Q: What does r2SCAN+rVV10 give for PtBa2Se in P4/mmm?
A: The distance to the convex hull is 100 meV/atom, the cohesive energy (E_coh) is 4.84 eV per atom, the mass density is 6.68 g/cm³ and the spin-orbit-corrected formation energy per atom is -1.473 eV per atom.

Q: What does r2SCAN+rVV10 give for Fr2NaPuCl6 in Fm-3m?
A: The d_NN(Pu–Cl) is 2.70 Å, the d_NN(Na–Cl) is 2.71 Å and the d_NN(Fr–Cl) is 3.83 Å.

Q: What does r2SCAN+rVV10 give for C12H12CrO6 in R3?
A: The stiffness matrix element C11 is 24.3 GPa, the stiffness matrix element C12 is 7.1 GPa, the stiffness matrix element C13 is 8.7 GPa, the stiffness matrix element C33 is 24.9 GPa, the stiffness matrix element C44 is 5.6 GPa and the stiffness matrix element C14 is 0.8 GPa.

Q: What does r2SCAN+rVV10 give for AuRbGeS3 in C2/m?
A: The electron DOS effective mass is 0.72 mₑ, the N_c at 300 K is 1.5e+19 cm^-3, the ΔE to next CB is 0.31 eV, the hole effective mass is 1.2 mₑ, the density-of-states mass m_d* for holes is 1.4 mₑ and the effective density of states for holes at T = 300 K is 4.2e+19 cm^-3.

Q: What does DFT (r2SCAN) give for IrHfGe in Pnma?
A: The imaginary part of the dielectric constant due to interband transitions at 3 eV is 16 and the imaginary part of the dielectric constant due to interband transitions at 5 eV is 11.

Q: What does DFT (r2SCAN) give for In2CuZr in P4/mmm?
A: The L* is 76, the CIE a* is -4, the yellowness (b*) is 0.00 and the C* (CIELAB color) is 4.

Task: estimate the DFT (r2SCAN) result for V3Rh2Pd3 in Immm.
Answer: volume per atom 14.2 Å3/atom

Q: What does DFT (r2SCAN) give for Ga3Ni5Si2 in Cmcm?
A: The ρ × λ (worst axis) is 21.8 ×10⁻¹⁶ Ω m².

Task: estimate the hybrid DFT (HSE06) result for monticellite (calcium magnesium orthosilicate) in Pnma.
Answer: computed E_g 6.53 eV

Task: estimate the r2SCAN+U shifted to the HSE06 gap result for NaMo2(PO4)3 in C2.
Answer: computed absorption threshold measured from the band-gap energy 0.06 eV, lowest photon energy with direct absorption coefficient α_dir ≥ 10 μm⁻¹ 3.55 eV, α_dir(589 nm) 8.5 per μm and ideal solar cell efficiency for a 0.5 μm thick absorber with direct absorption only 17.0 %

Q: What does DFT (r2SCAN) give for Y3Pd2Si4 in C2/m?
A: The minimum Si–Si interatomic distance is 2.35 Å, the d_NN(Pd–Si) is 2.36 Å, the d_NN(Y–Si) is 3.08 Å and the d_NN(Y–Pd) is 3.10 Å.

Task: estimate the r2SCAN+U result for Ti2LaBaO5 in P4/mmm.
Answer: volume per atom 13.6 Å3/atom